First-principles data

Ta–O bond cleavage in TaO(OH)₂-OTaO(OH)₂ (a cluster model of Ta₂O₅) by Cl⁻ in aqueous solution, 3 added explicit waters, c(etchant) = 1 mol/L, via initial addition of the new group to the metal
functional: ωB97M-V/SMD//B3LYP-D4
remark: this method missed its lab check; includes the metal's uptake of water; the metal may hold too few waters; forms with a further bridge, which can be much lower, were left out
Eel(reactant complex) − Eel(separated reactants): -148.7 kJ mol⁻¹
electronic energy of the first transition state (Ta-Cl bond formation) relative to the separated reactants: -117.6 kJ mol⁻¹
electronic energy change from separated reactants to the intermediate in which the metal has gained a ligand other than water and the bond is still intact: -138.8 kJ mol⁻¹
electronic energy of TS2 (Ta-O bond cleavage) relative to the separated reactants: -94.3 kJ mol⁻¹
ΔE_elec of the product complex vs. separated reactants: -100.7 kJ mol⁻¹

pristine Ru(0001), RuO4 adsorbed on a full inhibitor layer of CF3COOH (bound by CF3COOH → C2O2F3* + ½ H2; 6.3 per nm²), 1.57 nm² of surface per supercell
functional: optB88-vdW//r2SCAN+rVV10
remark: not checked against measurements; it binds more strongly between the inhibitors
E_ads of the molecule (negative = bound): -0.33 eV

amorphous SiO₂ with 4.1 OH/nm², reaction Mo(cht)(CO)3 → Mo(cht)(CO)2* + CO (Mo(cht)(CO)3 = tricarbonyl(cycloheptatriene)molybdenum) at a full inhibitor layer of bis(dimethylamino)dimethylsilane (bound by SiMe2(NMe2)2 + H* → SiC4H12N* + C2H7N; 2.1 per nm²), less one molecule per cell,, 1.45 nm² surface unit cell, gas-phase pressure of 10 Pa
functional: transition-state theory on ωB97M-V//r2SCAN+rVV10
remark: not checked against measurements; a lower path may exist; an unconfirmed saddle; one patch of a glass that a learned potential made; the reference layer relaxed to a lower form; the slab has a lower form; with estimated vibrations
Arrhenius activation energy of the surface reaction starting from the adsorbed state at 250 °C: 1.48 eV
base-10 logarithm of the unimolecular rate constant from the adsorbed state in s⁻¹ at 250 °C: -1.5
log10 of the back-reaction rate constant in s⁻¹ at 250 °C: 8.9
log10 of the reactive sticking probability at 250 °C: -12.1

monoclinic (P21/c) HfO2 with Ce on 12.5% of the cation sites, with the dopants clustered on neighbouring sites, stress-free, Hf28Ce4O64 cell
functional: r2SCAN+rVV10
average Born effective charge of Ce: 5.47 e
average Born effective charge of Hf: 5.21 e
average Born effective charge of O: -2.62 e

zincblende GeSi, Pt_{Ge}
functional: HSE06
remark: a charge may not be stable
lowest stable charge state q: -2 e

gaseous HfCp(NMe2), name: (cyclopentadienyl)(dimethylamido)hafnium
functional: PBE0-D3(BJ)//ωB97X-D3(BJ)
remark: not checked against measurements
ionisation energy (vertical): 6.03 eV
IP_ad (cation rearranges during geometry optimization): 5.34 eV
electron affinity at the fixed neutral geometry: 0.27 eV
adiabatic electron affinity EA_ad: 0.33 eV
vertical detachment energy (VDE) of the anion: 0.34 eV

amorphous Al2O3 with 7.2 OH per nm², trimethylaluminium adsorbed on a full inhibitor layer of (dimethylamino)trimethylsilane (bound by SiMe3(NMe2) + H* → SiC3H9* + C2H7N; 2.7 per nm²), 1.11 nm² cell
functional: transition-state theory on r2SCAN+rVV10
remark: not checked against measurements; one patch of a glass that a learned potential made; the slab has a lower form; with estimated vibrations
Arrhenius activation energy of molecular desorption at 250 °C: 0.87 eV
log10 of the prefactor of molecular desorption in s⁻¹ at 250 °C: 19.6
log10 of the molecular desorption rate constant in s⁻¹ at 150 °C: 9.2
log10 of the molecular desorption rate constant in s⁻¹ at 250 °C: 11.2
log10 of the molecular desorption rate constant in s⁻¹ at 350 °C: 12.5

orthorhombic ZrHfO₄ (Cmmm), Na_{Zr}
functional: r2SCAN with HSE06 band edges
remark: a further charge may be stable
highest thermodynamically stable charge state: 0.00 e
lowest stable charge state q: -3 e

cleavage of NH₂* into NH* and H* on Mo(110) with 12.5 NH per nm² preadsorbed, slab area 1.12 × 10⁻¹⁴ cm² per cell
functional: r2SCAN+rVV10//rev-vdW-DF2
remark: the same calculation in rev-vdW-DF2 missed its lab check on clean surfaces' barriers; the layer rearranges into a higher form than its reference, and a lower one may exist; the barrier may be too high, as the path starts above the reactants' lowest state
reverse reaction barrier with respect to separately adsorbed products: 1.47 eV

CH₃CH(CH₃)OH(ads) → CH₃CH(CH₂)OH(ads) + H(ads) on the Cu(111) surface
functional: rev-vdW-DF2
remark: this method missed its lab check
forward barrier Ea,fwd, referenced to the adsorbed reactant: 1.48 eV
apparent activation barrier, referenced to the gas-phase reactant: 0.94 eV

the aqueous equilibrium [Ir(OH)3(H2O)3] ⇌ [Ir(OH)4(H2O)2]⁻ + H⁺
functional: ωB97M-V/SMD//B3LYP-D4 with 12 explicit outer waters
remark: this method missed its lab check; the method's mean absolute error on like measurements is 1.6 log units
−log₁₀ Ka (T = 25 °C): 9.9
standard molar Gibbs energy of reaction at 25 °C: 56.5 kJ mol⁻¹

the aqueous cleavage of the Ga-As bond of Ga(OH)2(H2O)-AsH2 (a cluster model of GaAs) by H3PO4, 3 further explicit waters, etchant at 1 mol/L, a path on which the metal first binds the new group
functional: r2SCAN-D4/SMD//B3LYP-D4
remark: this method missed its lab check; includes the metal's uptake of water; the metal may hold too few waters
G(reactant complex) − G(separated reactants) at 25 °C: -29.6 kJ mol⁻¹
ΔG‡(TS1) vs. separated reactants (Ga–O formation, 25 °C): -1.4 kJ mol⁻¹
relative Gibbs energy of intermediate 1 (bond intact, new group other than H2O on the metal center, 25 °C, separated reactants = 0): -45.8 kJ mol⁻¹
relative Gibbs energy of TS2 (2 H transfers, 25 °C, separated reactants = 0): 13.0 kJ mol⁻¹
relative free energy of the bond-intact second intermediate bearing a new non-aqua ligand on the metal (25 °C, sum of isolated reactants set to zero): -7.1 kJ mol⁻¹
relative Gibbs energy of the post-reaction complex (25 °C, separated reactants as zero): -24.0 kJ mol⁻¹

MoF₆ on θ-TaN(0001), clean Ta-terminated slab, molecularly adsorbed at 1.12 per nm²
functional: r2SCAN+rVV10
remark: partly dissociated, with a bond stretched by over 18%; the surface is metastable, as it has a lower form; at best metastable, as a reacted form is lower in r2SCAN+rVV10
shortest adsorbate–surface F–Ta distance: 1.97 Å
largest-magnitude change in Mo-F bond length on adsorption (signed): 0.364 Å

cubic ZrC (Fm3̄m), cleavage along the (111) plane, interlayer spacing 1.36 Å at the cut, Zr termination on one face and C on the other
functional: r2SCAN
remark: the electronic state may change as the cut opens; r2SCAN probably overstates the clean faces' magnetism
normal traction Tn at rigid opening δ = 1.05 Å: 58.1 GPa
normal traction Tn at rigid opening δ = 1.4 Å: 43.4 GPa
normal traction Tn at rigid opening δ = 1.9 Å: 27.4 GPa
normal traction Tn at rigid opening δ = 2.6 Å: 4.21 GPa
normal traction Tn at rigid opening δ = 3.6 Å: 1.77 GPa

reaction Ni(Cp)* → Ni(cyclo[CCHCHCHCH])* + H* on Al/Ni-terminated NiAl(110) precovered with 1.8 Ni(Cp) per nm², slab area 1.64 × 10⁻¹⁴ cm² per cell
functional: harmonic transition-state theory on r2SCAN+rVV10//rev-vdW-DF2
remark: the same calculation in rev-vdW-DF2 missed its lab check on clean surfaces' barriers
lg(k_fwd/s⁻¹) at 200 °C: -4.4
lg(k_fwd/s⁻¹) at 300 °C: -1.4
lg(k_fwd/s⁻¹) at 400 °C: 0.8
lg(k_rev/s⁻¹) at 300 °C, site-normalised, unit coverages: 4.1

transition state (TS) of H₂O(g) + Si(NH₂)(OSiH₃)₃(g) → NH₃(g) + Si(OH)(OSiH₃)₃(g), singlet path; second reactant: a molecular model of an amino group on oxide; surface modeled: silicon oxynitride
functional: ωB97X-D3(BJ)
interatomic distance R(H-O) of the cleaving bond: 1.78 Å
H–O Mayer BO (bond being broken): 0.10
interatomic distance R(Si-N) of the cleaving bond: 1.87 Å
Si–N Mayer BO (bond being broken): 0.83
length of the developing hydrogen–nitrogen bond: 1.04 Å
Mayer bond order (MBO) of the H–N bond being formed: 0.88